HgAsS2 (space group C2) by r2SCAN+rVV10 shifted to the HSE06 gap => refractive index at long wavelengths 2.76, electronic permittivity 7.60, refractive index at 589 nm 3.04, birefringence at long wavelengths 0.367, birefringence at 589 nm 0.478, onset of direct absorption at 1 per μm 2.56 eV